{"compound": "monoclinic HfO2", "space_group": "P21/c", "system": "F on O's site next to Lu on Hf's site, charge -1, spin 1/2, on the O site with 3 Hf at a mean 2.08 Å, about C1 symmetry, nucleus: Hf with 6 O at 2.07 to 2.28 Å and 1 F at 2.16 Å, with the most spin", "method": "r2SCAN on HSE06 geometries", "net spin on the atom (in its Voronoi cell) [electrons]": 0.264}
{"compound": "4H-SiC", "system": "complex formed by P replacing C and vanadium replacing Si, 4H polytype, charge +1, spin 1/2, on the quasi-cubic site of C and the quasi-cubic site of Si, about Cs symmetry, nucleus: Si with 4 C at 1.86 to 1.89 Å, 3.22 Å from the atom with the most spin, mean of 2 alike", "method": "r2SCAN on HSE06 geometries", "net spin on the atom (in its Voronoi cell) [electrons]": 0.005}